Computed values

Task: estimate the PBE+D3(BJ) result for a (010)-oriented surface of ordered Sn0.5Ge0.5O2 [P21212, orthorhombic] (10.2 Å thick film).
Answer: conduction band minimum below the vacuum level 6.0 eV

Q: What does PBE+D3(BJ) give for a sheet of MoSeTe [P-3m1] (1 layer) (remark: doubtful)?
A: The conduction band minimum below the vacuum level is 4.1 eV.

Task: estimate the PBE+D3 result for a (010)-oriented surface of ordered Sn0.25Si0.25Ge0.5 [Fmm2, orthorhombic] (film thickness: 4.9 Å, termination: H).
Answer: conduction band minimum below the vacuum level 3.7 eV

Q: What does RPBE give for a sheet of Cl3Cr?
A: The conduction band minimum below the vacuum level is 5.0 eV.

Q: What does PBE+D3(BJ) give for a sheet of CdI2 [R3m] (2 layers)?
A: The conduction band minimum below the vacuum level is 3.9 eV.

Q: What does DFT (LDA) give for a (10-10) film of CdTe (about 12 Å thick)?
A: The conduction band minimum below the vacuum level is 4.3 eV.

Task: estimate the rSCAN result for a sheet of tetradymite-type Sb2SeTe2 [R-3m] (3 layers).
Answer: conduction band minimum below the vacuum level 4.4 eV

Experiment gives SiO2 (phase not stated) an electron affinity of 0.9 eV.
Task: estimate the hybrid DFT (HSE06) result for the (110) surface of stishovite (SiO2) [P42/mnm] (15.0 Å film).
Answer: conduction band minimum below the vacuum level 3.7 eV